compound & space group & case & method & remark & result \\
\hline
Ta2Mo3 & R-3m & (0001) surface, 18.5 Å film & AM05 & - & density of states within about 0.2 eV of the Fermi energy 0.718 states/eV per atom \\
Au$_4$In$_5$Sn$_3$ & I$\bar{4}$2m & - & PET-OMAD-S (machine-learned potential) & - & bulk modulus B 68 GPa \\
CdHgS$_2$ & R$\bar{3}$m & Au incorporated on the Hg sublattice (AuHg), 1 in 7 & HSE & doubtful & total magnetic moment per cell 0.250 Bohr magnetons; largest local spin magnetic moment μ$_{spin}$ 0.028 Bohr magnetons \\
Nb2CSi & P63/mmc & (11-20) surface, 8.0 Å film & r²SCAN & - & density of states within about 0.2 eV of the Fermi energy 0.449 states/eV per atom \\
RuSn2 & I4/mcm & - & LAK & - & density of states within about 0.4 eV of the Fermi energy 0.593 states/eV per atom \\
SrPdAgSi2 & I-4m2 & (100) surface, 8.7 Å film & PET-OMat-S (machine-learned potential) & - & specific surface energy 0.83 J/m^2 \\
Ta2PdSe6 & C2/m & neutral Ta-on-Pd antisite, 45-atom cell & rVV10 & - & density of states within about 0.4 eV of the Fermi energy 0.288 states/eV per atom \\
Al$_4$P$_2$AsSb & P3m1 & - & PBEsol+D3(BJ) & doubtful: it includes the strain energy of another functional's geometry & heat of formation -0.29 eV per atom \\
Mg$_2$MnSe$_3$ & Cm & neutral Mg monovacancy (VMg), 30-atom cell & GGA-PBEsol & not the ground state; doubtful: it relaxed to a cell whose proportions differ from the given one's by over 8% & calculated widest DOS gap near the Fermi level E$_F$ 0.886 eV; calculated energy gap between occupied and unoccupied states 0.000 eV \\
YScInAl & F-43m & - & r²SCAN & - & heat of formation -0.49 eV per atom \\
YB4 & P4/mbm & Ca substituting for Y, 1 in 8 & r²SCAN & - & substitution energy 0.96 eV \\
Rb$_3$ZnH$_5$ & I4/mcm & Cu incorporated on the Zn sublattice (CuZn), 1 in 4 & r²SCAN & - & unit cell dimension a 7.813 angstrom; c-axis lattice parameter 11.68 angstrom; ⟨d⟩ from the doped site to its 4 NNs 1.611 angstrom; lattice volume change on a per-atom basis 0.050 % \\